Simulation summary

The (100) face of orthorhombic VMo intermetallic [Pmmn] (9.2 Å film) was studied in r2SCAN+SOC, where its DOS near EF (about ±0.2 eV) equals 0.988 states/eV per atom. The (10-10) face of hexagonal Zr3Rh2NiGa3 intermetallic [P-62m] (6.2 Å film) was studied in DFT (PBEsol), where its γ_surf equals 2.21 J m⁻². Within HSE12s, orthorhombic ZrCuGaSe3 (zirconium copper gallium selenide) [Cmcm] is found to have a computed band gap of 0.89 eV. Within HSE06 hybrid DFT, the (100) face of orthorhombic LuPtAl intermetallic [Pnma] (10.0 Å film) (remark: doubtful: it includes the strain energy of another functional's geometry) is found to have a γ_surf of 1.56 J m⁻². Within DFT (PBEsol), Hg_{Al} in hexagonal AlNb4C2P [P-6m2] (1 in 4) is found to have a substitutional energy of 0.55 eV. V_{Hf}^{0} (site 2 of 5) in triclinic Hf8C3N3 [P-1] (28-atom cell, from the pure elements) was studied in DFT (PBEsol), where its defect formation energy equals 3.71 eV. V_{Sn}^{0} in tetragonal SnGeSi2O8 [P-4] (48-atom cell, from the pure elements) was studied in optB86b-vdW (remark: doubtful: it includes the strain energy of another functional's geometry), where its defect formation energy equals 8.65 eV. Within DFT (PBEsol), the (001) face of orthorhombic ScNiAl2 intermetallic [Cmcm] (16.6 Å film) is found to have a DOS near EF (about ±0.2 eV) of 0.559 states/eV per atom. Within DFT (PBEsol), the (10-10) face of hexagonal Ca2Pd6As3 (calcium palladium arsenide) [P-62m] (6.3 Å film) is found to have a vacuum work function of 3.81 eV. Within r2SCAN meta-GGA, V_{Cu}^{0} (site 1 of 2) in monoclinic Pd2Cu3 intermetallic [C2/m] (30-atom cell, Cu-rich) is found to have a defect formation energy of 1.20 eV. Within HSE06 hybrid DFT, the (010) face of monoclinic KBr2 (potassium bromide) [C2/m] (7.4 Å film) is found to have a computed band gap of 3.19 eV. Within r2SCAN+SOC, triclinic Ba11SrZn12Ga4 intermetallic [P1] is found to have a DOS near EF (about ±0.4 eV) of 0.778 states/eV per atom. tetragonal Pt8Al intermetallic [I4/mmm] was studied in PET-OMat-S (machine-learned potential), where its softest optical mode frequency at q = 0 (negative if unstable) equals 81.64 cm^-1. Within DFT (PBEsol), a (110) thin film of MgF2 (magnesium fluoride) (about 10 Å thick, with Br for the outermost F) is found to have a mean NN distance of 2.041 Å, a vertical distance between the top and bottom atoms of 10.69 Å and a first-neighbor distance from a substitutional site to the film's host atoms of 2.493 Å. Within HSE06 hybrid DFT, Cd_{Sn} (next to 2 Ag, 1 Au and 3 Pd) in monoclinic Pd3Au2AgSn6 intermetallic [C2/m] (1 in 18) is found to have a substitutional energy of 0.19 eV. Within r2SCAN meta-GGA, orthorhombic In4Te3S [Fmm2] (remark: doubtful: the gap is so narrow that the bands may be inverted) is found to have an effective mass of electrons of 0.49 mₑ. Within HSE06 hybrid DFT, Ir_{W}^{0} (site 2 of 2) in orthorhombic WIrRh2 intermetallic [Amm2] (32-atom cell) is found to have a DOS near EF (about ±0.4 eV) of 0.612 states/eV per atom. monoclinic Pb5CdSe6 (lead cadmium selenide) [C2/m] was studied in DFT (PBEsol), where its computed minimum vertical band gap equals 0.608 eV. The (100) face of tetragonal InAlSb2 (indium aluminum antimonide) [P-4m2] (15.7 Å film) was studied in PBEsol+D3, where its ionization potential (IP) equals 4.50 eV. Within MACE-MPA-0 (machine-learned potential), Cs2CuAgO2 [Fmmm] is found to have a Hill-averaged shear modulus GH of 6.75 GPa, a Hill-averaged Young's modulus of 18.44 GPa, a frequency of the highest optical mode at Γ in the computed cell of 580.3 cm^-1, an energy relative to the composition-weighted average of CsAgO and CsCuO in their I4/mmm forms of -6.012 meV/atom, an isotropic Poisson ratio (VRH) of 0.365 and a longitudinal sound speed in the polycrystalline material of 2.564 km s⁻¹. The (100) face of tetragonal TiVW intermetallic [P4/nmm] (10.8 Å film) was studied in r2SCAN+SOC, where its vacuum work function equals 3.80 eV. Na substituting for Pt in PtTe2 [P-3m1] (1 in 9) was studied in DFT (PBEsol), where its DOS near EF (about ±0.4 eV) equals 0.460 states/eV per atom. V_{Al}^{0} in orthorhombic ScNiAlO4 (scandium nickel aluminum oxide) [Imma] (28-atom cell) was studied in r2SCAN meta-GGA (remark: not the ground state), where its computed maximum gap around the Fermi energy equals 0.660 eV and its computed energy gap between occupied and unoccupied states equals 0.000 eV. trigonal MnBaP2Se8 [P-3] was studied in r2SCAN+rVV10, where its largest local magnetic moment (spin contribution) equals 3.416 Bohr magnetons. Within r2SCAN-L, orthorhombic Nb3V2Tl intermetallic [Cmmm] is found to have a DOS near EF (about ±0.4 eV) of 0.972 states/eV per atom. Within r2SCAN meta-GGA, the (10-10) surface of Pd2AuTe6 [P-31m] (12.3 Å film) is found to have a γ_surf of 0.64 J m⁻². Within DFT-LDA, the (11-20) face of trigonal CaMg2S3 (calcium magnesium sulfide) [P-3m1] (9.4 Å film) (remark: doubtful: it includes the strain energy of another functional's geometry) is found to have a γ_surf of 1.07 J m⁻². A two-dimensional structure of hexagonal PbO (lead(II) oxide) [P6_3mc] (2 layers) was studied in DFT-LDA (remark: doubtful), where its electron affinity χ equals 2.76 eV. Within r2SCAN+SOC, the (001) face of monoclinic Au2Ag8Zn intermetallic [C2/m] (12.3 Å film) (remark: doubtful: it includes the strain energy of another functional's geometry) is found to have a γ_surf of 1.13 J m⁻². Within rVV10, a two-dimensional structure of monoclinic NbSn3S8 (niobium tin sulfide) [C2/m] (2 layers) (remark: doubtful: the cells may differ in a second way, such as a distortion that only some of them made, so their differences needn't come from the stated change) is found to have a DOS near EF (about ±0.2 eV) of 0.191 states/eV per atom. The (11-20) face of trigonal RbNaHgF6 (rubidium sodium mercury fluoride) [P312] (8.8 Å film) was studied in vdW-DF3-opt1, where its ionization potential (IP) equals 7.83 eV. Within r2SCAN+SOC, Sc_{Cd} in zinc blende cadmium sulfide (1 in 16) (remark: doubtful) is found to have a substitutional energy of -1.70 eV.